First-principles data

LiSbSe2 in #227 by DFT-HSE06 => theoretical energy gap 1.6 eV
Sr5TlGe2 in #140 by DFT-r2SCAN => theoretical energy gap 0.0 eV